First-principles data

Within PBEsol, CdHgZnTe$_{3}$ [Imm2, #44] (remark: doubtful: the gap is so narrow that the bands may be inverted) is found to have a hole mass (harmonic mean over directions) of 0.057 m_e.